Within rev-vdW-DF2, CH3CHCH adsorbed on the Cu (111) facet is found to have a shortest C–Cu bond length between adsorbate and surface of 1.99 angstrom, a longest C-H bond length in the adsorbate of 1.12 angstrom and a length of the longest C-C bond within the adsorbed species of 1.50 angstrom.